Calculated properties

TM predicts that ZrHfSc4N4 (#12) has a heat of formation of -1.59 eV atom⁻¹.

SevenNet-0 (machine-learned potential) predicts that In2Rh (#123) has a heat of formation of -0.35 eV atom⁻¹.

optB86b-vdW gives Zr2Ge (#140) (remark: doubtful: it includes the strain energy of another functional's geometry) a heat of formation of -0.77 eV atom⁻¹.

HSE06 gives Cd4TeO3 (#215) (remark: doubtful: it includes the strain energy of another functional's geometry) a heat of formation of -0.74 eV atom⁻¹.

LAK gives SrSnF6 (Fm-3m) (remark: doubtful: it includes the strain energy of another functional's geometry) a heat of formation of -3.42 eV atom⁻¹.

PET-OMat-S (machine-learned potential) predicts that Ag3Mo (#47) has a heat of formation of 0.44 eV atom⁻¹.

LDA predicts that ScAg2BO4 (#82) (remark: doubtful: it includes the strain energy of another functional's geometry) has a heat of formation of -2.05 eV atom⁻¹.

PBEsol predicts that LaCsSe2 (#164) has a heat of formation of -1.75 eV atom⁻¹.

HSE06 gives AgCrHf (#129) a heat of formation of 0.40 eV atom⁻¹.

WC gives ordered AlAs0.6P0.4 (#160) (remark: doubtful: it includes the strain energy of another functional's geometry) a heat of formation of -0.52 eV atom⁻¹.

MACE-MPA-0 (machine-learned potential) gives Sr3CaPt4Ga2 (C2) a heat of formation of -0.87 eV atom⁻¹.

PBEsol gives Zn3Cd3Se2Te4 (#8) a heat of formation of -0.43 eV atom⁻¹.

r²SCAN+D3(BJ) predicts that Bi2RaO6 (#162) has a heat of formation of -1.50 eV atom⁻¹.

r²SCAN+SOC predicts that MgPb2SSe2 (#44) (remark: doubtful: it includes the strain energy of another functional's geometry) has a heat of formation of -0.83 eV atom⁻¹.

LDA predicts that NbLaCa2O6 (#148) (remark: doubtful: it includes the strain energy of another functional's geometry) has a heat of formation of -3.36 eV atom⁻¹.

SCAN+rVV10 gives Al4P3As (R-3m) a heat of formation of -0.36 eV atom⁻¹.

r2SCAN predicts that ZnFr2F5 (#123) has a heat of formation of -2.47 eV atom⁻¹.

BLYP gives HfZrW2Ge2 (I4mm) (remark: doubtful: it includes the strain energy of another functional's geometry) a heat of formation of -0.29 eV atom⁻¹.

r²SCAN+rVV10 predicts that Nb2O2IBr3 (#1) has a heat of formation of -1.87 eV atom⁻¹.

LDA gives Hg2BeTe3 (#36) (remark: doubtful: it includes the strain energy of another functional's geometry) a heat of formation of -0.17 eV atom⁻¹.

PBEsol gives HgNa2Br3Cl (#38) a heat of formation of -1.24 eV atom⁻¹.

LDA predicts that PdZr2Hf (#123) has a heat of formation of -0.39 eV atom⁻¹.

HSE06 predicts that AlGa2InP4 (#12) has a heat of formation of -0.04 eV atom⁻¹.

r2SCAN gives Au2LiZn4 (R-3m) a heat of formation of -0.30 eV atom⁻¹.

RPA@r²SCAN predicts that Ru5Ti (#65) has a heat of formation of -0.09 eV atom⁻¹.

RPA@r²SCAN predicts that RhIrRuW (#47) has a heat of formation of -0.23 eV atom⁻¹.

PBEsol gives ZnPtNbLi (#216) a heat of formation of -0.46 eV atom⁻¹.

PET-MAD-S 1.6 (machine-learned potential) gives MgSr2P2 (#36) a heat of formation of -1.24 eV atom⁻¹.

r²SCAN+D3(BJ)-ATM predicts that Na3GaP2O8 (C2/m) (remark: doubtful: it includes the strain energy of another functional's geometry) has a heat of formation of -2.42 eV atom⁻¹.

r2SCAN gives LaNiAl (C2/m) a heat of formation of -0.54 eV atom⁻¹.

LDA gives ordered ZnS0.25Se0.75 (#8) (remark: doubtful: it includes the strain energy of another functional's geometry) a heat of formation of -0.70 eV atom⁻¹.

PBEsol predicts that Pt2LaMg2 (#139) has a heat of formation of -0.84 eV atom⁻¹.